Computed values

formula & symmetry & case & lab value & method & remark & result \\
\hline
Sr$_3$Nb$_2$O$_8$ & R-3m & - & - & MS2 & doubtful: it includes the strain energy of another functional's geometry & formation energy from the elements -2.93 eV atom⁻¹ \\
La$_2$PdO$_2$ & I4/mmm & (100) slab, slab thickness = 5.9 Å & - & DFT (PBEsol) & - & electron work function 2.73 eV \\
Al$_2$PSb & Pmc2$_1$ & (010) slab, slab thickness = 14.2 Å & - & hybrid DFT (HSE06) & - & calculated E$_{gap}$ 1.10 eV \\
CsMgZn$_3$As$_3$ & Pmm2 & - & - & r²SCAN-L & - & hole eff. mass (directional harmonic avg.) 0.341 m₀ \\
PoGa$_2$Se$_4$ & I4/m & (101) slab, slab thickness = 9.7 Å & - & DFT-LDA & - & surface energy γ 0.54 J m-2 \\
Hg2Ge2P3As & C2 & Si substituting for P (site 2 of 2), 1 in 12 & - & r²SCAN+rVV10 & - & substitutional energy 0.99 eV \\
Ra$_3$Mg$_2$Sb$_4$ & C2/m & Sn$_\text{Sb}$ center (3-fold site), substitution level 1/16 & - & DFT (r2SCAN) & - & substitutional energy 1.77 eV \\
V4AlC2P & P-6m2 & (11-20) surface, 4.4 Å film & - & DFT (PBEsol) & - & D(E) averaged from about 0.2 eV below to about 0.2 eV above E$_F$ 0.765 states/eV per atom \\
rhombohedral lanthanum cobaltate & - & - & band gap = 0.5 eV (perovskite, low-spin state, t2g to eg gap) & DD-r²SCANH & - & calculated largest gap near E$_F$ 1.858 eV; calculated E$_{gap}$ (HOMO-LUMO) 1.858 eV \\
CuIn$_4$ & P4/nbm & (001) slab, slab thickness = 11.5 Å & - & DFT (r2SCAN) & doubtful & electron work function 3.87 eV \\
InGa$_3$Al$_2$P$_6$ & C2 & (100) slab, slab thickness = 17.6 Å & - & hybrid DFT (HSE06) & - & calculated smallest direct gap 1.778 eV \\
LaPd4Zn7Ga & P1 & middle pair & - & DFT (PBEsol) & - & D(E) averaged from about 0.4 eV below to about 0.4 eV above E$_F$ 0.460 states/eV per atom; E$_{int}$ of the pair (< 0 for attraction) 0.006 eV \\
Sr2SeBr2 & R-3m & sheet, 1 layer & - & rVV10 & - & electron affinity χ 3.39 eV \\
Ti$_2$Ru$_4$Ni$_2$Al$_3$Si & I4mm & - & - & PET-OMat-S (machine-learned potential) & - & Hill shear modulus 91.68 GPa; isotropic Young's modulus in the Voigt–Reuss–Hill (VRH) scheme 237.0 GPa; highest Gamma-point phonon wavenumber of the calculated cell 393.9 cm⁻¹; mixing enthalpy with respect to P4mm TiRu$_2$NiAl$_2$ and P4mm TiRu$_2$NiSi$_2$ -24.52 meV per atom; isotropic Poisson ratio (VRH) 0.293; polycrystalline P-wave velocity 6.454 km s⁻¹ \\
WPdAu$_3$ & Cm & - & - & DFT (PBEsol) & - & reflectivity at 589 nm 55.31 %; refractive index n (λ = 589 nm) 4.330; extinction coefficient at 589 nm 3.216; refractive index n (λ = 193 nm) 1.463; extinction coefficient at 193 nm 2.002 \\
In$_3$Ga$_4$P$_3$As$_4$ & R3m & - & - & r²SCAN0 & - & calculated largest gap near E$_F$ 1.608 eV; calculated E$_{gap}$ (HOMO-LUMO) 1.608 eV \\
NiAuSn$_4$ & P4/mmm & - & - & DFT (r2SCAN) & - & D(E) averaged from about 0.4 eV below to about 0.4 eV above E$_F$ 0.422 states/eV per atom \\
Ba2Ag4Bi3Sb & C222 & Mn substituting for Bi (5-fold site), 1 in 9 & - & DFT (PBEsol) & doubtful & substitutional energy 2.36 eV \\
VCr$_5$ & Cmmm & - & - & vdW-DF-C09 & - & D(E) averaged from about 0.4 eV below to about 0.4 eV above E$_F$ 0.619 states/eV per atom \\
Ba$_3$CrN$_3$ & P6$_3$/m & C$_\text{N}$ center, substitution level 1/12 & - & hybrid DFT (HSE06) & - & D(E) averaged from about 0.4 eV below to about 0.4 eV above E$_F$ 0.065 states/eV per atom; degree of spin polarisation around E$_F$ -11.03 %; total magnetization of the cell 0.997 μ_B; largest atomic spin magnetic moment 0.029 μ_B \\
Zr$_4$Ti$_3$N$_7$ & P-1 & neutral v$_\text{Ti}$ center (site 2 of 2), 28 atoms per supercell & - & rMS-RPBEl & - & D(E) averaged from about 0.4 eV below to about 0.4 eV above E$_F$ 0.305 states/eV per atom \\
NbMo$_2$Pt & P4$_2$/mmc & neutral v$_\text{Mo}$ center, 32-site supercell, all Δμ = 0 relative to the elemental phases & - & hybrid DFT (HSE06) & doubtful: it includes the strain energy of another functional's geometry & defect formation enthalpy ΔH$_f$ 2.46 eV \\
In3P2As & P63mc & neutral As-on-In antisite (next to 3 As and 1 P), 36-atom cell & - & SCAN0 & - & calculated largest gap near E$_F$ 1.272 eV; calculated E$_{gap}$ (HOMO-LUMO) 1.272 eV; total magnetization of the cell 0.000 μ_B; largest atomic spin magnetic moment 0.000 μ_B \\
Ga$_6$AlN$_7$ & Cm & neutral v$_\text{Ga}$ center (site 1 of 6), 28 atoms per supercell & - & DFT (r2SCAN) & - & average nearest-neighbor outward relaxation at the defect site 0.183 angstrom; largest host-atom relaxation distance 0.207 angstrom \\
VWTaC$_3$ & P3m1 & (11-20) slab, slab thickness = 9.2 Å & - & SG4 & doubtful: it includes the strain energy of another functional's geometry & surface energy γ 3.12 J m-2 \\
beta1-potassium hexafluorouranate(IV) & - & (10-10) slab, slab thickness = 22.7 Å & - & DFT (r2SCAN) & - & electron affinity χ 2.93 eV \\
Al2Se3 & P3m1 & sheet, 3 layers & - & PET-MAD-S 1.6+D3(BJ) (machine-learned potential) & - & energy of cleavage 0.40 J m-2 \\
Sn6GeSi5 & P3m1 & neutral Sn vacancy (site 4 of 6), 36-atom cell, from the pure elements & - & DFT-LDA & doubtful: it includes the strain energy of another functional's geometry & defect formation enthalpy ΔH$_f$ 1.41 eV \\
zircon-type ZrSiO$_4$ & - & Sb$_\text{Si}$ center, substitution level 1/6 & - & DFT (r2SCAN) & - & substitutional energy 8.51 eV \\
BaHOCl & Pnma & neutral H$_\text{i}$ center, 32 atoms per supercell & - & MS-PBEl & - & total magnetization of the cell 1 μ_B; largest atomic spin magnetic moment 0.059 μ_B \\
Nb$_5$Ir$_4$Rh & P4/mmm & (101) slab, slab thickness = 5.6 Å & - & optB88-vdW & - & electron work function 3.95 eV \\
NbCu$_2$ & - & film with its surfaces parallel to the (110) planes, slab thickness ca. 10 Å, Miller indices {100} in the underlying cubic lattice, Ru substitution at the outermost Cu positions & - & hybrid DFT (HSE06) & - & electron work function 4.87 eV \\